First-principles data

[r2SCAN] MoRhIr2 (Ama2): absorption of a small sphere in water (400 to 700 nm) = 5.7 μm²/μm³, absorption of a small sphere in water (700 to 1350 nm) = 3.0 μm²/μm³
[r²SCAN+rVV10] OsBr2Cl6 (P21/c): electron mass within layers = 3.9 m_e, electron density of states mass = 5.8 m_e, effective density of conduction states at 300 K = 3.5e+20 per cm³, distance to the next conduction band of its spin = 0.03 eV, hole mass = 1.4 m_e, hole mass within layers = 0.95 m_e
[r2SCAN] LaBiO2S (P21/m): elastic constant (C46) = -11.6 GPa
[r2SCAN] Mg4CuIn3 (P4/mmm): mean Bader charge (Mg) = 1.47 e, mean Bader charge (Cu) = -1.93 e, mean Bader charge (In) = -1.32 e